[HSE06 on r2SCAN geometries] a-InGaZnO4 cooled at a rate of 3 × 10¹² K/s, O atom (bonded to 1 In, 1 Ga and 1 Zn; 3.88 Å from the defect) at an O vacancy holding one H (charge -1; as H on metal; the missing O was bonded to 2 In and 1 Zn; nearest metals In at 1.8 Å, In at 1.8 Å, Zn at 2.0 Å, Ga at 3.0 Å and Ga at 3.4 Å) (remark: such values missed their lab check; a learned potential made the glass; metals trap two of the electrons, and in HSE06 such forms are almost never as stable as charge +1): ¹⁷O quadrupole coupling constant (C_Q) = 4.14 MHz
[r2SCAN meta-GGA] amorphous In-Ga-Zn-O (In:Ga:Zn = 1:3:2), O atom (neighbours Ga at 1.85 Å (which has 4 O), Ga at 1.86 Å (4 O), In at 2.30 Å (6 O); 2.38 Å from the defect) at an O vacancy (charge 0; the missing O was bonded to 1 In and 3 Ga; nearest metals Ga at 1.4 Å, Ga at 1.5 Å, Ga at 2.4 Å, In at 2.4 Å and Ga at 3.2 Å) (remark: such values missed their lab check; a learned potential made the glass): ¹⁷O quadrupole coupling constant (C_Q) = 5.77 MHz, η (EFG) = 0.45
[r2SCAN meta-GGA] a-In-Ga-O (cation ratio In:Ga = 1:1), O atom (bonded to 1 In and 2 Ga; to 2 In without the defect; 2.24 Å from the defect) at interstitial H (charge -1; as H on metal; nearest metals In at 1.7 Å, In at 2.0 Å, Ga at 3.2 Å, Ga at 3.5 Å and In at 3.5 Å) (remark: such values missed their lab check; a learned potential made the glass; usually not the lowest form at this charge; includes a lasting rearrangement of the glass): ¹⁷O quadrupole coupling constant (C_Q) = 5.17 MHz, η (EFG) = 0.31
[LAK on r2SCAN geometries] amorphous Ga2O3, O atom (bonded to 3 Ga; 3.34 Å from the defect) at an O vacancy (charge 0; the missing O was bonded to 3 Ga; nearest metals Ga at 1.5 Å, Ga at 1.6 Å, Ga at 2.5 Å, Ga at 3.3 Å and Ga at 3.3 Å) (remark: such values missed their lab check; a learned potential made the glass): ¹⁷O quadrupole coupling constant (C_Q) = 5.44 MHz